First-principles data

[DFT-r2SCAN] α-As2Te3 (C2/m), temperature: 300, carriers: holes, doping: 19: μ_h (AMSET, 300 K, second-best axis) = 362 cm²/Vs, ratio of POP to total scattering rate for holes in the pristine crystal at T = 300 K = 92 %, polar optical phonon scattering rate of holes in the pure crystal at 300 K = 28.3 per ps, AMSET carrier mobility at a p-type doping level of 10¹⁹ cm⁻³ and T = 300 K = 213 cm²/Vs, p-type conductivity at p = 10¹⁹ cm⁻³ and 300 K (AMSET) = 341 S/cm, maximum p-type power factor along the best axis at 300 K from AMSET = 29.1 μW/(cm K²)